Calculated properties

Calculations on [TiF2(H2O)4]²⁺ dissolved in water (six-coordinate octahedral, total spin 0) with ωB97M-V/SMD//B3LYP-D4 with 12 explicit outer waters yield a total intrinsic atomic orbital charge on the outer waters of 0.84 e.
With ωB97M-V/SMD//B3LYP-D4 with 12 explicit outer waters, we obtain for [MoO2(H3SiO4)2(H2O)2] dissolved in water (octahedral, singlet, ligand bound by 2 O, protonated at O ×6; ligand, in any protonation state: silicate) a total intrinsic atomic orbital charge on the outer waters of 0.34 e.
With ωB97M-V/SMD//B3LYP-D4 with 12 explicit outer waters, we obtain for [Fe(NH3)3(OH)(H2O)2]+ (solvent: water) (octahedral environment, total spin 2) a total intrinsic atomic orbital charge on the outer waters of -0.03 e.
With ωB97M-V/SMD//B3LYP-D4 with 12 explicit outer waters, we obtain for [Fe(C3H6NO3)(H2O)4]²⁺ dissolved in water (octahedral, sextet, ligand bound by 1 alcohol O and 1 carboxyl O, protonated at amine N; ligand, in any protonation state: L-serinate) a total intrinsic atomic orbital charge on the outer waters of 0.50 e.